Computed values

MoO3·H2O in Ama2
functional: r²SCAN+rVV10
magnetic moment per atom: 0.0 μB/atom

PtBa4S3 in No. 221
functional: r²SCAN, of the electrons alone, at long wavelengths
RI: 2.348
refractive index anisotropy (Δn): 0.000